* Cd₃SSeTe in Cc: PET-OMat-S (machine-learned potential) lowest zone-centre optic mode frequency (negative when imaginary) 32.89 1/cm
* Zr₅Co₂Ga in I4/mcm, lithium atom occupying a gallium lattice site (LiGa), 1 out of 4: LDA density of electronic states g(E) within roughly 0.4 eV on either side of the Fermi level 1.185 states/eV per atom
* Y₈Ge₅Sn in I-4: PBEsol bulk elastic modulus 71 GPa
* BaYCuNiO₅ in P4mm: PBEsol density of electronic states g(E) within roughly 0.4 eV on either side of the Fermi level 0.400 states/eV per atom
* Ba₂ThAg₂Se₅ in C2/m, (010) facet, t_film = 6.5 Å: HSE06 calculated energy band gap 1.7 eV
* hexagonal InGaO3 in P63/mmc, Ta substituting for Ga, 1 in 6: r²SCAN+rVV10 (remark: doubtful: the moment doesn't fit the electron count, so bands are partly filled on this k-mesh) total spin moment per cell 0.565 μB, largest atomic spin magnetic moment 0.169 μB
* NiAu₄Ag in P4/mmm: r2SCAN unit cell dimension a 2.906 angstrom, unit-cell edge length c 11.57 angstrom
* AuHS in Aem2: r²SCAN+D3(BJ) heat of formation -0.2 eV atom⁻¹